With r2SCAN, we obtain for SnPbSi₂O₈ (space group P2/m) a hole mass (harmonic mean over directions) of 1.489 m_e.

With WC, we obtain for Cs3H2F (space group P-3m1) a hole mass (harmonic mean over directions) of 1.528 m_e.